DFT results

Task: estimate the DFT (PBEsol) result for hexagonal PtAg [P-6m2, hexagonal] (face: (0 0 1)).
Answer: ⟨γ⟩_Wulff 1.52 J/m², Wulff area fraction of the main facet family 32 %, flatness of the Wulff polyhedron 1.04, elongation ratio of the Wulff shape 1, Wulff shape sphericity Ψ 0.94 and E_form (5 nm NP) 0.154 eV/atom

Task: estimate the HSE06 with spin-orbit coupling result for orthorhombic RbKAgSeCl [Cmc21, orthorhombic].
Answer: CBM spin splitting (HSE06) 0.000 meV, linear-in-k spin-splitting parameter of the conduction band edge from HSE06 0.01 eV Å, Rashba contribution to the spin texture at the conduction band edge (HSE06) 0.00 %, valley splitting at the valence band maximum (HSE06) 0.000 meV and difference between the minimum direct gap and the fundamental gap (HSE06+SOC) 0.01 eV

Task: estimate the DFT (r2SCAN) result for monoclinic V4S5 [C2/m, monoclinic].
Answer: modulus of rigidity (G) 49 GPa and E 120 GPa

Q: What does r²SCAN+D4 give for Bi2SbTe3 [P-3m1]?
A: The cell volume per atom is 34.5 Å³/atom.

Task: estimate the DFT (r2SCAN) result for a hexagonal V3MoN5(0001) slab [P63mc, hexagonal].
Answer: surface energy 2.14 J/m²

Q: What does DFT (r2SCAN) give for a tetragonal CaAu2Ge2(112) slab [I4/mmm, tetragonal]?
A: The electron work function is 4.38 eV.

Task: estimate the r²SCAN+U result for rhombohedral Ni3MnO6 [R3, rhombohedral].
Answer: crystallographic density Dx 5.85 g/cm3

Task: estimate the r²SCAN+rVV10 result for a tetragonal CsCuWTe4(100) slab [I-4, tetragonal].
Answer: surface energy 0.22 J/m²

Q: What does DFT (r2SCAN) give for monoclinic SrRh3O6 [C2/m, monoclinic] (remark: the magnetic order is undecided)?
A: The site magnetic moment (max.) is 0.18 Bohr magnetons, the μ_0M_s is 0.08 T, the magnitude of the spin polarisation P at the Fermi energy is 68 % and the energy of the lowest non-ferromagnetic order relative to the ferromagnetic state is 0.0 meV per magnetic atom.

Task: estimate the r²SCAN+U+rVV10 result for Sr3CuO2(O2)2 [P21/c].
Answer: modulus of rigidity (G) 36 GPa and E 96 GPa

Q: What does DFT (r2SCAN) give for double perovskite Ba2CaTeO6?
A: The computed Eg (direct) is 4.17 eV.

Q: What does r²SCAN+rVV10 give for rhombohedral CaBi2Te4 [R-3m, rhombohedral] (without spin polarization)?
A: The crystallographic density Dx is 6.65 g/cm3 and the E_coh per atom is 3.17 eV/atom.